Calculated properties

Zn2Ga2Al3 intermetallic [C2/m], (100) surface, d_slab = 17.1 Å
functional: r2SCAN meta-GGA
nearest-neighbor distance averaged over all atoms: 2.694 Å
film thickness (nucleus to nucleus): 16.34 Å
shortest interatomic contact: 2.659 Å

Cs2GeCl5Br [I4mm]
functional: r2SCAN0
remark: doubtful
calculated largest eigenvalue gap in the neighborhood of the Fermi level: 3.996 eV

Cs3ClBr2 [P-3m1], neutral vacant cesium site (next to 3 Br and 3 Cl), 24-atom supercell
functional: r2SCAN meta-GGA
average displacement of first-nearest-neighbor atoms away from the defect site: 0.220 Å
maximum atomic displacement in the host lattice: 0.239 Å

ordered InAs0.75Sb0.25 [P1], substitutional germanium on the antimony site, 1 out of 4
functional: DFT-LDA
remark: doubtful: it includes the strain energy of another functional's geometry
ΔE_sub: 0.66 eV